Computed values

Compound, Case, Theory, Remark, ε(0/-1) − E_VBM (orthorhombic Hf0.5Zr0.5O2) [eV]
O vacancy with added H near the interface of orthorhombic Hf0.5Zr0.5O2(100) on amorphous SiO2, within orthorhombic-phase Hf0.5Zr0.5O2 at a distance of 0.3 Å from interface 1, HSE06, one site in one model; a metastable level; includes a wider rearrangement of the stack; this method missed its lab check, 3.55